r²SCAN predicts that cubic AuSn (No. 225) has an unscreened Drude plasma energy of 10.28 eV, a lowest bulk plasmon energy of 10.42 eV, a localized surface plasmon resonance quality factor −ε_1/ε_2 at 633 nm of 0.93, a solar-weighted absorptance of an optically thick sample of 14 %, a VLT (10 nm film) of 14 % and an average interband ε₂ between 800 and 2500 nm of 16.

r²SCAN+rVV10 gives SrLa2P (R3m) an unscreened Drude plasma energy of 1.33 eV, a smallest eigenvalue of the unscreened plasma frequency tensor of 1.27 eV, a lowest bulk plasmon energy of 10.78 eV, a localized surface plasmon resonance quality factor −ε_1/ε_2 at 633 nm of 0.16, a solar-weighted absorptance of an optically thick sample of 55 % and a VLT (10 nm film) of 53 %.

r²SCAN gives tetragonal Co2FeV (No. 123) an unscreened Drude plasma energy of 4.79 eV, a smallest eigenvalue of the unscreened plasma frequency tensor of 4.22 eV, a lowest bulk plasmon energy of 11.97 eV, a localized surface plasmon resonance quality factor −ε_1/ε_2 at 633 nm of 0.01, a solar-weighted absorptance of an optically thick sample of 37 % and a VLT (10 nm film) of 10 %.

r²SCAN predicts that orthorhombic Hf2Pd3Pt3 (No. 47) has an unscreened Drude plasma energy of 2.41 eV, a smallest eigenvalue of the unscreened plasma frequency tensor of 2.33 eV, a lowest bulk plasmon energy of 21.70 eV, a solar-weighted absorptance of an optically thick sample of 45 %, a VLT (10 nm film) of 9 % and a spectral extent of optical hyperbolicity of 0.00 eV.

r²SCAN predicts that LaRu2In2B (P4/mmm) has an unscreened Drude plasma energy of 2.62 eV, a smallest eigenvalue of the unscreened plasma frequency tensor of 2.44 eV, a lowest bulk plasmon energy of 8.68 eV, a solar-weighted absorptance of an optically thick sample of 51 %, a VLT (10 nm film) of 31 % and a spectral extent of optical hyperbolicity of 0.00 eV.

r²SCAN gives tetragonal AuCa3Pd2 (No. 123) an unscreened Drude plasma energy of 5.07 eV, a smallest eigenvalue of the unscreened plasma frequency tensor of 4.83 eV, a lowest bulk plasmon energy of 10.56 eV, a localized surface plasmon resonance quality factor −ε_1/ε_2 at 633 nm of 1.5, a solar-weighted absorptance of an optically thick sample of 31 % and a VLT (10 nm film) of 49 %.

r²SCAN predicts that Y2HfZrAs4 (P2/m) has an unscreened Drude plasma energy of 4.65 eV, a smallest eigenvalue of the unscreened plasma frequency tensor of 4.44 eV, a lowest bulk plasmon energy of 17.68 eV, a solar-weighted absorptance of an optically thick sample of 55 %, a VLT (10 nm film) of 42 % and a spectral extent of optical hyperbolicity of 0.00 eV.

r²SCAN gives cubic HfIrMgRu (No. 216) an unscreened Drude plasma energy of 5.80 eV, a lowest bulk plasmon energy of 16.36 eV, a localized surface plasmon resonance quality factor −ε_1/ε_2 at 633 nm of 0.24, a solar-weighted absorptance of an optically thick sample of 43 %, a VLT (10 nm film) of 37 % and an average interband ε₂ between 800 and 2500 nm of 22.

r²SCAN gives PdAg2Zn3 (P4/mmm) an unscreened Drude plasma energy of 8.45 eV, a smallest eigenvalue of the unscreened plasma frequency tensor of 7.95 eV, a localized surface plasmon resonance quality factor −ε_1/ε_2 at 633 nm of 5.7, a solar-weighted absorptance of an optically thick sample of 17 %, a VLT (10 nm film) of 58 % and a spectral extent of optical hyperbolicity of 0.00 eV.

r²SCAN predicts that tetragonal Au4Zr3 (No. 139) has an unscreened Drude plasma energy of 3.46 eV, a smallest eigenvalue of the unscreened plasma frequency tensor of 1.81 eV, a lowest bulk plasmon energy of 12.63 eV, a solar-weighted absorptance of an optically thick sample of 48 %, a VLT (10 nm film) of 19 % and a spectral extent of optical hyperbolicity of 0.00 eV.

r²SCAN predicts that monoclinic CGa2Ru2Sr2 (No. 12) has an unscreened Drude plasma energy of 2.90 eV, a smallest eigenvalue of the unscreened plasma frequency tensor of 1.96 eV, a lowest bulk plasmon energy of 13.58 eV, a solar-weighted absorptance of an optically thick sample of 52 %, a VLT (10 nm film) of 35 % and a spectral extent of optical hyperbolicity of 0.00 eV.

r²SCAN gives orthorhombic Ga4IrSc (No. 63) an unscreened Drude plasma energy of 4.68 eV, a smallest eigenvalue of the unscreened plasma frequency tensor of 3.51 eV, a lowest bulk plasmon energy of 15.10 eV, a localized surface plasmon resonance quality factor −ε_1/ε_2 at 633 nm of 0.05, a solar-weighted absorptance of an optically thick sample of 38 % and a VLT (10 nm film) of 18 %.

r²SCAN predicts that HfGeSi (Cmcm) has an unscreened Drude plasma energy of 4.03 eV, a smallest eigenvalue of the unscreened plasma frequency tensor of 2.50 eV, a lowest bulk plasmon energy of 18.83 eV, a solar-weighted absorptance of an optically thick sample of 46 %, a VLT (10 nm film) of 20 % and a spectral extent of optical hyperbolicity of 0.00 eV.

r²SCAN gives tetragonal Rh2SrTa (No. 123) an unscreened Drude plasma energy of 3.95 eV, a smallest eigenvalue of the unscreened plasma frequency tensor of 2.84 eV, a lowest bulk plasmon energy of 11.13 eV, a solar-weighted absorptance of an optically thick sample of 46 %, a VLT (10 nm film) of 25 % and a spectral extent of optical hyperbolicity of 0.00 eV.

r²SCAN gives orthorhombic InMg5Sc2 (No. 38) an unscreened Drude plasma energy of 3.60 eV, a smallest eigenvalue of the unscreened plasma frequency tensor of 3.46 eV, a lowest bulk plasmon energy of 11.88 eV, a localized surface plasmon resonance quality factor −ε_1/ε_2 at 633 nm of 0.37, a solar-weighted absorptance of an optically thick sample of 38 % and a VLT (10 nm film) of 27 %.

r²SCAN gives tetragonal RhSn4Sr2Zn3 (No. 115) an unscreened Drude plasma energy of 4.96 eV, a smallest eigenvalue of the unscreened plasma frequency tensor of 3.04 eV, a lowest bulk plasmon energy of 12.35 eV, a solar-weighted absorptance of an optically thick sample of 38 %, a VLT (10 nm film) of 26 % and a spectral extent of optical hyperbolicity of 0.00 eV.

r²SCAN predicts that Mo3NiRh4 (I4/mmm) has an unscreened Drude plasma energy of 4.56 eV, a smallest eigenvalue of the unscreened plasma frequency tensor of 3.09 eV, a lowest bulk plasmon energy of 9.93 eV, a localized surface plasmon resonance quality factor −ε_1/ε_2 at 633 nm of 0.09, a solar-weighted absorptance of an optically thick sample of 30 % and a VLT (10 nm film) of 8 %.

r²SCAN predicts that monoclinic Ge4PdPt2 (No. 12) has an unscreened Drude plasma energy of 4.77 eV, a smallest eigenvalue of the unscreened plasma frequency tensor of 3.56 eV, a lowest bulk plasmon energy of 18.82 eV, a localized surface plasmon resonance quality factor −ε_1/ε_2 at 633 nm of 0.06, a solar-weighted absorptance of an optically thick sample of 40 % and a VLT (10 nm film) of 22 %.

r²SCAN predicts that monoclinic InLa2Mg3Ni2 (No. 8) has an unscreened Drude plasma energy of 2.62 eV, a smallest eigenvalue of the unscreened plasma frequency tensor of 1.84 eV, a lowest bulk plasmon energy of 11.75 eV, a localized surface plasmon resonance quality factor −ε_1/ε_2 at 633 nm of 0.00, a solar-weighted absorptance of an optically thick sample of 42 % and a VLT (10 nm film) of 19 %.

r²SCAN predicts that orthorhombic In2IrSn (No. 63) has an unscreened Drude plasma energy of 4.10 eV, a smallest eigenvalue of the unscreened plasma frequency tensor of 3.70 eV, a lowest bulk plasmon energy of 13.65 eV, a solar-weighted absorptance of an optically thick sample of 41 %, a VLT (10 nm film) of 18 % and a spectral extent of optical hyperbolicity of 0.00 eV.

r²SCAN gives monoclinic NNi2Sn2Sr2 (No. 12) an unscreened Drude plasma energy of 3.61 eV, a smallest eigenvalue of the unscreened plasma frequency tensor of 2.14 eV, a lowest bulk plasmon energy of 12.49 eV, a localized surface plasmon resonance quality factor −ε_1/ε_2 at 633 nm of 0.04, a solar-weighted absorptance of an optically thick sample of 47 % and a VLT (10 nm film) of 37 %.

r²SCAN predicts that tetragonal Au3Sr5 (No. 140) has an unscreened Drude plasma energy of 2.30 eV, a smallest eigenvalue of the unscreened plasma frequency tensor of 2.11 eV, a lowest bulk plasmon energy of 7.92 eV, a localized surface plasmon resonance quality factor −ε_1/ε_2 at 633 nm of 1.1, a solar-weighted absorptance of an optically thick sample of 34 % and a VLT (10 nm film) of 46 %.

r²SCAN predicts that Ag9Ga2Sn (P4/mmm) has an unscreened Drude plasma energy of 7.39 eV, a smallest eigenvalue of the unscreened plasma frequency tensor of 6.82 eV, a localized surface plasmon resonance quality factor −ε_1/ε_2 at 633 nm of 3.8, a solar-weighted absorptance of an optically thick sample of 17 %, a VLT (10 nm film) of 46 % and a spectral extent of optical hyperbolicity of 0.00 eV.

r²SCAN gives orthorhombic GaPt3Y4 (No. 25) an unscreened Drude plasma energy of 3.45 eV, a smallest eigenvalue of the unscreened plasma frequency tensor of 1.97 eV, a lowest bulk plasmon energy of 12.92 eV, a localized surface plasmon resonance quality factor −ε_1/ε_2 at 633 nm of 0.36, a solar-weighted absorptance of an optically thick sample of 42 % and a VLT (10 nm film) of 35 %.